Within r²SCAN, MgCe2N2Se2 (No. 12) is found to have a calculated direct band gap of 0.86 eV.

Within r²SCAN, Al6Cd4PoO12 (No. 217) is found to have a calculated direct band gap of 2.68 eV and a calculated E_g (with SOC) of 2.28 eV.

Within HSE, NpAc2Rb2S6 (No. 12) is found to have a calculated direct band gap of 2.83 eV.

Within HSE, wollastonite-2M (monocalcium silicate) is found to have a calculated direct band gap of 6.73 eV and a calculated E_g (with SOC) of 6.71 eV.

C18H12CuN2O2 (No. 14) was studied in r2SCAN+rVV10, where its calculated direct band gap equals 1.56 eV.

C17H12F3NO2 (No. 2) was studied in HSE, where its calculated direct band gap equals 3.88 eV and its calculated E_g (with SOC) equals 3.85 eV.

calcium thiocyanate (Ca(SCN)2) (No. 15) was studied in HSE, where its calculated direct band gap equals 4.76 eV and its calculated E_g (with SOC) equals 4.59 eV.

La2GeI2 (No. 164) was studied in r2SCAN+rVV10, where its calculated direct band gap equals 0.57 eV and its calculated E_g (with SOC) equals 0.46 eV.

Within HSE, BaB4O6F2 (No. 14) is found to have a calculated direct band gap of 8.64 eV and a calculated E_g (with SOC) of 8.52 eV.

Cu2YGdO2Te2 (No. 99) was studied in HSE, where its calculated direct band gap equals 2.14 eV and its calculated E_g (with SOC) equals 1.92 eV.

TlCs2AsBr6 (No. 225) was studied in HSE, where its calculated direct band gap equals 1.28 eV, its calculated E_g (with SOC) equals 0.78 eV and its calculated lowest direct energy gap with spin–orbit effects equals 0.78 eV.

Within HSE, C12H8O4 (No. 15) is found to have a calculated direct band gap of 3.11 eV and a calculated E_g (with SOC) of 2.98 eV.

Within HSE, IrHgTlCl6 (No. 149) is found to have a calculated direct band gap of 3.17 eV, a calculated E_g (with SOC) of 2.49 eV and a calculated lowest direct energy gap with spin–orbit effects of 2.74 eV.

Sb(N3)3 (P-1) was studied in HSE, where its calculated direct band gap equals 3.33 eV, its calculated E_g (with SOC) equals 3.23 eV and its calculated lowest direct energy gap with spin–orbit effects equals 3.28 eV.

Within r2SCAN+U+rVV10, Cs2MgMnBr6 (R-3m) is found to have a calculated direct band gap of 3.66 eV.

Within HSE, WV3S6 (No. 182) is found to have a calculated direct band gap of 0.65 eV.